amorphous InGaZnO4 with a low mass density of 4.75 g cm⁻³, O atom (bonded to 2 In and 1 Zn; 3.39 Å from the defect) at an O vacancy (charge 0; the missing O was bonded to 2 In and 1 Ga; nearest metals In at 1.7 Å, Ga at 1.7 Å, In at 1.8 Å, Zn at 3.4 Å and In at 3.8 Å) | LAK on r²SCAN geometries (remark: such values missed their lab check; a learned potential made the glass) | ¹⁷O C_Q: 4.91 MHz